DFT results

SevenNet-0 (machine-learned potential) run on VBPO (P4/nmm) (remark: doubtful: it relaxed to a cell whose proportions differ from the given one's by over 8%; without LO-TO splitting) finished: maximum zone-center phonon frequency (no LO-TO splitting) = 614 cm⁻¹
SevenNet-l3i5 (machine-learned potential) run on Zn4SeSTe2 (I-4) (remark: without LO-TO splitting) finished: maximum zone-center phonon frequency (no LO-TO splitting) = 265 cm⁻¹
HSE06 run on VNiSi (P63/mmc) (remark: without LO-TO splitting) finished: maximum zone-center phonon frequency (no LO-TO splitting) = 410 cm⁻¹
PBEsol run on Au6NiBi (P4/mmm) (remark: without LO-TO splitting) finished: maximum zone-center phonon frequency (no LO-TO splitting) = 160 cm⁻¹